Computed values

Calculations on zinc blende NbN (F-43m) with DFT-PBEsol (remark: doubtful: it includes the strain energy of another functional's geometry) yield an energy relative to the WC-type phase of 496.1 meV per atom.

Calculations on WC (Fm-3m) with DFT (r2SCAN) (remark: doubtful: it includes the strain energy of another functional's geometry) yield an energy relative to the WC-type phase of 470.3 meV per atom.

Calculations on delta-MoN (P63mc) with PET-OMat-S (machine-learned potential) yield an energy relative to the WC-type phase of -91.67 meV per atom.

With DFT (r2SCAN), we obtain for VN (P63mc) (remark: doubtful: it includes the strain energy of another functional's geometry) an energy relative to the WC-type phase of 385.3 meV per atom.